DFT results

tetragonal lanthanum copper oxyselenide in P4/nmm; PBE; lowest optical-branch frequency at the BZ center (negative for an imaginary mode): 49.74 cm⁻¹; orientationally averaged electronic relative permittivity εr,∞: 8.101; long-wavelength refractive index n∞ averaged over polarisation directions: 2.846
tetragonal InSc5N6 in P4/mmm; PET-OMat-S+D3(BJ) (machine-learned potential); lowest optical-branch frequency at the BZ center (negative for an imaginary mode): 101.6 cm⁻¹
BiF5 in I4/m; r2SCAN+D3(BJ); lowest optical-branch frequency at the BZ center (negative for an imaginary mode): 117.2 cm⁻¹; orientationally averaged electronic relative permittivity εr,∞: 2.549; long-wavelength refractive index n∞ averaged over polarisation directions: 1.597; optical birefringence (extraordinary minus ordinary): 0.019
Au2CuInSn4 in P2/m; MACE-MPA-0 (machine-learned potential); lowest optical-branch frequency at the BZ center (negative for an imaginary mode): -28.10 cm⁻¹
rhenium ditelluride, freestanding sheet; LDA; lowest optical-branch frequency at the BZ center (negative for an imaginary mode): 124.0 cm⁻¹
InAlP2 in P-4m2, -2% uniaxial strain along [001]; MACE-MPA-0 (machine-learned potential); lowest optical-branch frequency at the BZ center (negative for an imaginary mode): 110.0 cm⁻¹
Sb2AlP3 in P-6m2; MACE-MPA-0 (machine-learned potential); lowest optical-branch frequency at the BZ center (negative for an imaginary mode): 50.55 cm⁻¹
orthorhombic RuOS in Cmmm; MACE-MPA-0 (machine-learned potential) (remark: doubtful: it relaxed to a cell whose proportions differ from the given one's by over 8%); lowest optical-branch frequency at the BZ center (negative for an imaginary mode): -106.4 cm⁻¹
TiSSe, sheet; PBEsol; lowest optical-branch frequency at the BZ center (negative for an imaginary mode): 123.4 cm⁻¹
cubic barium chloride; PBEsol; lowest optical-branch frequency at the BZ center (negative for an imaginary mode): 130.2 cm⁻¹; orientationally averaged electronic relative permittivity εr,∞: 3.045; long-wavelength refractive index n∞ averaged over polarisation directions: 1.745; optical birefringence (extraordinary minus ordinary): 0.000 [observed: BaCl2 (monoclinic): refractive index = 1.7361 (anisotropic crystal)]
tetragonal Al2NiCo in P4/mmm, 3 GPa; EAM (force field); lowest optical-branch frequency at the BZ center (negative for an imaginary mode): 177.6 cm⁻¹
rock-salt BaSe in Fm-3m, +3.6% uniaxial strain along [111]; AM05; lowest optical-branch frequency at the BZ center (negative for an imaginary mode): 96.90 cm⁻¹; orientationally averaged electronic relative permittivity εr,∞: 5.322; long-wavelength refractive index n∞ averaged over polarisation directions: 2.307 [observed: unstrained BaSe (Fm-3m): refractive index = 2.26 (at 589 nm); unstrained BaSe (rock-salt, Fm-3m): electronic permittivity = 4.97]
rhombohedral antimony telluride in R-3m, -1% equibiaxial strain in (0001); PBE+D3(BJ); lowest optical-branch frequency at the BZ center (negative for an imaginary mode): 51.90 cm⁻¹
monoclinic MgNaHCl2 in P2/m; SevenNet-0+D3(BJ) (machine-learned potential); lowest optical-branch frequency at the BZ center (negative for an imaginary mode): 41.61 cm⁻¹
trigonal Al2InScN4 in P3m1, 4.5 GPa; r²SCAN; lowest optical-branch frequency at the BZ center (negative for an imaginary mode): 73.56 cm⁻¹; orientationally averaged electronic relative permittivity εr,∞: 5.378; long-wavelength refractive index n∞ averaged over polarisation directions: 2.319
2H-gallium arsenide; PET-OMAD-S (machine-learned potential); lowest optical-branch frequency at the BZ center (negative for an imaginary mode): 51.68 cm⁻¹
rhombohedral Hg2Cd3S3Se2 in R3m, -1.5% (0001) biaxial strain, out-of-plane dimension fixed; r²SCAN; lowest optical-branch frequency at the BZ center (negative for an imaginary mode): 13.32 cm⁻¹
hexagonal Pt6ZrSi6 in P6/mmm; MACE-MPA-0 (machine-learned potential); lowest optical-branch frequency at the BZ center (negative for an imaginary mode): -134.6 cm⁻¹
hexagonal PbPtTh in P-62m; PET-OMat-S (machine-learned potential); lowest optical-branch frequency at the BZ center (negative for an imaginary mode): 22.58 cm⁻¹
2H-SnS2 in P-3m1, -1% biaxial strain in the (0001) plane; LDA; lowest optical-branch frequency at the BZ center (negative for an imaginary mode): 209.3 cm⁻¹
trigonal CrTiTe2 in P-3m1; MACE-MPA-0 (machine-learned potential) (remark: doubtful: it relaxed to a cell whose proportions differ from the given one's by over 8%); lowest optical-branch frequency at the BZ center (negative for an imaginary mode): 119.0 cm⁻¹
trigonal AlGa5As3Sb3 in P3m1; MACE-MPA-0 (machine-learned potential); lowest optical-branch frequency at the BZ center (negative for an imaginary mode): 29.97 cm⁻¹
trigonal Co2NBr in P3m1; MACE-MPA-0 (machine-learned potential); lowest optical-branch frequency at the BZ center (negative for an imaginary mode): 84.57 cm⁻¹
trigonal InGaCu2O4 in P-3m1; SevenNet-0 (machine-learned potential); lowest optical-branch frequency at the BZ center (negative for an imaginary mode): 33.59 cm⁻¹
tetragonal BiMgBaCl in P4/nmm; RPBE; lowest optical-branch frequency at the BZ center (negative for an imaginary mode): -43.83 cm⁻¹
C15 TaBe2, 6 GPa; r²SCAN; lowest optical-branch frequency at the BZ center (negative for an imaginary mode): 186.9 cm⁻¹
orthorhombic silica in Imma, +0.8% equibiaxial strain in (100); r²SCAN; lowest optical-branch frequency at the BZ center (negative for an imaginary mode): -47.45 cm⁻¹
hexagonal vanadium nitride in P63/mmc, -2% equibiaxial strain in (0001); PET-OMat-S (machine-learned potential); lowest optical-branch frequency at the BZ center (negative for an imaginary mode): 244.5 cm⁻¹
tetragonal BSbO4 in I41/amd; SevenNet-0 (machine-learned potential); lowest optical-branch frequency at the BZ center (negative for an imaginary mode): 166.1 cm⁻¹
LaIrSi3 in I4mm, -0.75% biaxial strain in the (110) plane; r²SCAN; lowest optical-branch frequency at the BZ center (negative for an imaginary mode): 114.7 cm⁻¹
cuprite cuprous oxide, uniaxial strain ε = +2% along [111]; PBEsol; lowest optical-branch frequency at the BZ center (negative for an imaginary mode): 58.84 cm⁻¹
HfTiSe4 in P-3m1; PBE+D3(BJ); lowest optical-branch frequency at the BZ center (negative for an imaginary mode): 30.18 cm⁻¹